DFT results

Calculations on the O atom (of those within 4 Å) whose 1s level changes most at an O vacancy holding one H (charge -1; with two electrons trapped on metals) in amorphous 2:3:1 indium-gallium-zinc oxide with r²SCAN ΔSCF (remark: not checked against measurements; a learned potential made the glass; without the cell's charged background, about 0.2 eV higher per unit of positive charge; some sites may ionize in a larger cell; some sites aren't minima in HSE06; some sites include a lasting rearrangement of the glass; most sites are probably less stable than at charge +1) yield an O 1s BE shift vs. the defect-free film's O mean (average of 30 sites) of -0.30 eV, an O 1s core-level binding energy shift relative to the O average in the defect-free film (minimum over 30 sites) of -1.21 eV, a maximum ΔE_B(O 1s) over 30 sites, referenced to the mean for O in the defect-free film of 0.83 eV, a ΔBE(O 1s) vs. the defect-free film's O mean, avg. of the 4 sites bonded to 2 In + 1 Ga of -0.35 eV, a ΔBE(O 1s) vs. the defect-free film's O mean, avg. of the 3 sites bonded to 2 In + 2 Ga of 0.32 eV and an O 1s BE shift vs. the defect-free film's O mean (average of the 6 sites with 2 In, 1 Ga, and 1 Zn nearest neighbors) of -0.31 eV.

With LAK on r²SCAN geometries, we obtain for an O atom (bonded to 1 In and 2 Ga; 3.58 Å from the defect) at interstitial H (charge -1; as H on metal; nearest metals Ga at 1.9 Å, In at 1.9 Å, Ga at 3.0 Å, Ga at 3.2 Å and Ga at 3.5 Å) in amorphous oxide of In and Ga in the atomic ratio 1:5 (remark: such values missed their lab check; a learned potential made the glass; usually not the lowest form at this charge) an electric quadrupole coupling constant C_Q of the O-17 nucleus of 4.68 MHz.